Computed values

Calculations on Ir substituting for B (IrB) in h-boron nitride with r²SCAN+rVV10 (remark: the spin is unsure) yield an Ir local moment for q = -1 (PAW sphere) of 0.44 Bohr magnetons and an Ir local moment for q = -3 (PAW sphere) of 0.47 Bohr magnetons.